Simulation summary

## Ba₂NiGe (space group #160)
r2SCAN+rVV10 results
average QTAIM atomic volume of Ba: 46.8 Å³
average QTAIM atomic volume of Ni: 20.4 Å³
average QTAIM atomic volume of Ge: 27.2 Å³

## C₂₆H₃₈CuN₄O₈ (space group #1)
r2SCAN+rVV10 results
average QTAIM atomic volume of N: 10.6 Å³
average QTAIM atomic volume of H: 6.6 Å³
average QTAIM atomic volume of Cu: 10.2 Å³
average QTAIM atomic volume of C: 8.2 Å³
average QTAIM atomic volume of O: 16.6 Å³

## RbAuSe3 (space group C2/c)
r2SCAN+rVV10 results
average QTAIM atomic volume of Rb: 28.1 Å³
average QTAIM atomic volume of Au: 29.2 Å³
average QTAIM atomic volume of Se: 30.3 Å³

## TaMnIrGa (space group F-43m)
r²SCAN results
average QTAIM atomic volume of Ta: 12.6 Å³
average QTAIM atomic volume of Mn: 12.0 Å³
average QTAIM atomic volume of Ir: 20.2 Å³
average QTAIM atomic volume of Ga: 11.6 Å³

## half-Heusler CoMnTe
r²SCAN results
average QTAIM atomic volume of Co: 13.2 Å³
average QTAIM atomic volume of Mn: 12.3 Å³
average QTAIM atomic volume of Te: 24.4 Å³

## FeInZrS3 (space group Cmcm)
r²SCAN results
average QTAIM atomic volume of Fe: 12.0 Å³
average QTAIM atomic volume of In: 26.3 Å³
average QTAIM atomic volume of Zr: 12.9 Å³
average QTAIM atomic volume of S: 25.7 Å³

## NaV₃O₆ (space group #2)
r2SCAN+U results
average QTAIM atomic volume of Na: 8.3 Å³
average QTAIM atomic volume of V: 7.3 Å³
average QTAIM atomic volume of O: 13.2 Å³

## PrCr4Al8 (space group I4/mmm)
r²SCAN results
average QTAIM atomic volume of Pr: 20.7 Å³
average QTAIM atomic volume of Cr: 16.5 Å³
average QTAIM atomic volume of Al: 16.2 Å³

## La2Cu2O5 (space group P42/m)
r2SCAN+U results
average QTAIM atomic volume of La: 17.6 Å³
average QTAIM atomic volume of Cu: 11.4 Å³
average QTAIM atomic volume of O: 12.9 Å³

## Sr₂Pb₂HoCu₃O₈ (space group #14)
r2SCAN+U results
average QTAIM atomic volume of Sr: 16.6 Å³
average QTAIM atomic volume of Pb: 22.4 Å³
average QTAIM atomic volume of Ho: 12.3 Å³
average QTAIM atomic volume of Cu: 11.4 Å³
average QTAIM atomic volume of O: 13.1 Å³

## KHSO5·H2O (space group C2/c)
r2SCAN+rVV10 results
average QTAIM atomic volume of K: 18.5 Å³
average QTAIM atomic volume of H: 1.7 Å³
average QTAIM atomic volume of S: 3.8 Å³
average QTAIM atomic volume of O: 15.9 Å³

## InSiO3 (space group P-31m)
r²SCAN results
average QTAIM atomic volume of In: 22.6 Å³
average QTAIM atomic volume of Si: 2.5 Å³
average QTAIM atomic volume of O: 13.3 Å³